Computed values

ScLuC3N6 (space group R3)
functional: LDA
remark: doubtful: it includes the strain energy of another functional's geometry
enthalpy of formation: -0.88 eV per atom

Cu2CdGeSSe3 (space group Cm), (010) surface, 16.0 Å film
functional: r2SCAN
IP: 5.41 eV

RuHfSi (space group Pnma), (100) facet, t_film = 9.5 Å
functional: r2SCAN
E_surf: 2.81 J/m^2

Cr2YO6 (space group P-31m), (11-20) facet, t_film = 9.8 Å
functional: HSE06
electron affinity χ: 5.11 eV

Mg3HgS4 (space group Cmmm), As substituting for S (next to 2 Hg and 4 Mg), 1 in 16
functional: r2SCAN
length of lattice vector a: 7.476 angstrom
unit-cell edge length b: 10.82 angstrom
unit-cell edge length c: 3.744 angstrom
average distance from the dopant site to its 6 nearest neighbors: 2.711 angstrom
relative change in volume per atom: 1.479 %

TiMo5Al2 (space group P-4m2), neutral Ti vacancy, 32-atom cell
functional: r2SCAN
N(E) within ~0.4 eV of EF: 0.639 states/eV per atom

ZnMn6GeN2 (space group P4/mmm)
functional: r2SCAN
N(E) within ~0.4 eV of EF: 0.525 states/eV per atom
spin polarization near the Fermi level: -52.42 %
largest local spin magnetic moment μ_spin: 3.270 Bohr magnetons

hexagonal Sb2Te (space group P-3m1), Sn substituting for Sb (site 1 of 3), 1 in 24
functional: LDA
N(E) within ~0.4 eV of EF: 0.196 states/eV per atom

InSbTe2, sulfur substituting for tellurium (5-fold site) in a sheet, site fraction 1/16
functional: r2SCAN
work function φ: 4.01 eV

ordered In0.5Al0.5P0.5As0.5 (space group Cm)
functional: PET-OMAD-S (machine-learned potential)
enthalpy of formation: -0.34 eV per atom

Mn2CrC (space group Cmcm)
functional: PBEsol+DMFT
maximum PM-phase persistent d-shell moment: 0.362 Bohr magnetons
largest instantaneous d-shell magnetic moment: 1.972 Bohr magnetons
QP mass enhancement: 1.411

PdBaO3 (space group P63mc), (11-20) facet, t_film = 8.5 Å
functional: HSE06
theoretical direct gap Eg,dir: 2.978 eV

Zr2YN3 (space group I4/mmm), (001) facet, t_film = 7.0 Å
functional: r2SCAN+D3(BJ)
E_surf: 2.08 J/m^2

SnPbCa2O6 (space group P21/c), (010) facet, t_film = 8.7 Å
functional: AM05
theoretical VBM–CBM gap: 1.00 eV

Al2Ga6N7P (space group P3m1)
functional: PBEsol
enthalpy of formation: -0.65 eV per atom

Ca2Rh4InSb3 (space group C222), Pb substituting for Sb (4-fold site), 1 in 9
functional: r2SCAN
substitution energy: 0.94 eV